According to DFT-LDA, a monolayer of NbOF2 isostructural with NbOI2 (polar initial guess, then relaxed) (remark: the same calculation in r2SCAN+rVV10 missed its lab check; rough, as the gap is nearly or fully closed; it has no polar well; another form is lower than the polar one) has a polar displacement of the metals along the metal-oxygen chain axis of 0.007 Å.